| Compound | Theory | Remark | Static dielectric constant |
|---|---|---|---|
| non-crystalline Hf₀.₅₄Al₀.₄₆O₁.₇₇ | DFT (r2SCAN) | a learned potential made the glass | 13.939 |
| amorphous Nb79Ti21 oxide | DFT (r2SCAN) | a learned potential made the glass | 26.095 |
| non-crystalline SiYAlOxNy (Si:Y:Al = 81:14:5, O:N = 44:56) | DFT (r2SCAN) | a learned potential made the glass | 9.046 |
| amorphous Si93La7 oxynitride with 80% N | DFT (r2SCAN) | a learned potential made the glass | 8.944 |